## N diffusion along the (11-23)[1-100] symmetric tilt grain boundary in hcp Ru
r²SCAN results
remark: this method missed its lab check
ΔE_sub of N relative to the most stable N state there: 0.83 eV
excess energy of N on an interstitial site over the most favorable N configuration there: 0.00 eV